{"compound": "GdRh2", "space_group": "Fd-3m", "method": "vdW-DF-cx", "unit-cell parameter a [Å]": 7.475, "experiment": "a = 7.525 Å (MgCu2 type)"}
{"compound": "tetragonal barium carbide", "method": "BLYP", "unit-cell parameter a [Å]": 4.476, "lattice constant c [Å]": 7.291, "experiment": "a = 4.4, c = 7.04 Å (CaC2 type)"}